GaInSSe (P3m1), neutral Se-on-S antisite defect (next to 3 In), simulation box of 32 atoms; PBE+D3(BJ); average displacement of first-nearest-neighbor atoms away from the defect site 0.025 angstrom; maximum change in position of a host atom 0.030 angstrom
Pt10AuAlP2 (Pmmm), neutral Au-on-Pt antisite (11-fold site), 28-atom cell; PBE; average displacement of first-nearest-neighbor atoms away from the defect site 0.034 angstrom; maximum change in position of a host atom 0.107 angstrom
Al₂Cd intermetallic (I4/mmm), neutral Cd monovacancy, simulation box of 27 atoms; PBE; average displacement of first-nearest-neighbor atoms away from the defect site -0.073 angstrom; maximum change in position of a host atom 0.271 angstrom
GeSi₂N₄ (P2₁/m), neutral Ge-on-Si antisite defect (site 1 of 2), simulation box of 28 atoms; PBEsol; average displacement of first-nearest-neighbor atoms away from the defect site 0.077 angstrom; maximum change in position of a host atom 0.090 angstrom
Cd₅S₂Se₂Te (I4̄m2), neutral Se monovacancy, simulation box of 30 atoms; PBEsol; average displacement of first-nearest-neighbor atoms away from the defect site -0.360 angstrom; maximum change in position of a host atom 0.799 angstrom
CuPt-ordered GaAs₀.₅Sb₀.₅, neutral As monovacancy, simulation box of 28 atoms; PBE; average displacement of first-nearest-neighbor atoms away from the defect site -0.649 angstrom; maximum change in position of a host atom 2.485 angstrom
SrCu₂O₃ (strontium copper oxide) (Cmmm), neutral O monovacancy (6-fold site), simulation box of 36 atoms; r2SCAN; average displacement of first-nearest-neighbor atoms away from the defect site -0.008 angstrom; maximum change in position of a host atom 0.123 angstrom
In₅Sn intermetallic (R32), neutral Sn-on-In antisite defect (next to 10 In and 2 Sn), +2% biaxial strain in the (0001) plane, 24-atom supercell; PBEsol; average displacement of first-nearest-neighbor atoms away from the defect site 0.000 angstrom; maximum change in position of a host atom 0.020 angstrom